Simulation summary

r²SCAN predicts that TiRbCsO₃ (space group C2/c) has a mean electron effective mass of 15.00 electron masses.